Calculated properties

Crystal	System	Functional	Remark	Eth (thermochemical, 0 K) [eV]
gas-phase dissociative ionization e⁻ + Ge(NMe2) → Ge + NMe2⁺ (rearranged) + 2 e⁻	-	r2SCAN-D4//ωB97X-D3(BJ)	not checked against measurements; an atom's spin-orbit lowering may be too small	9.12
gas-phase ion-pair formation e⁻ + YCl2(NEt2) → YCl(NEt2)⁺ (rearranged) + Cl⁻ + e⁻	-	B2GP-PLYP-D3(BJ)//ωB97X-D3(BJ)	not checked against measurements	7.37
the gas-phase dissociative ionization e⁻ + Sc(OH)(OiPr)2 → Sc(OiPr)2 + OH⁺ + 2 e⁻	-	PBE0-D3(BJ)//ωB97X-D3(BJ)	not checked against measurements	18.17
the gas-phase dissociative ionization e⁻ + Fe(dmbd)(CO)3 → Fe(dmbd)(CO)2 + CO⁺ + 2 e⁻	dmbd: 2,3-dimethylbutadiene	B2GP-PLYP-D3(BJ)//ωB97X-D3(BJ)	not checked against measurements; the double hybrid and the other functionals disagree; a ground state's spin is unsure; spin-contaminated	17.63
the gas-phase dissociative electron attachment e⁻ + AsH2(hmds) → AsH(hmds) + H⁻	hmds: bis(trimethylsilyl)amido	PBE0-D3(BJ)//ωB97X-D3(BJ)	not checked against measurements	2.16
gas-phase electron-impact dissociative ionization e + Y(OAc)₃ → Y(OAc)₂⁺ + OAc + 2e	-	ωB97M-V//ωB97X-D3(BJ)	not checked against measurements	11.37
the gas-phase dissociative ionization e⁻ + Rh(EtCp) → Rh + EtCp⁺ + 2 e⁻	-	CCSD(T)//ωB97X-D3(BJ)	not checked against measurements; a ground state's spin is unsure; an atom's spin-orbit lowering may be too small	11.29
gas-phase dissociative electron attachment e⁻ + NbF5(SMe2) → NbF4(SMe2)⁻ (as loosely held pieces) + F	-	B2GP-PLYP-D3(BJ)//ωB97X-D3(BJ)	not checked against measurements	4.39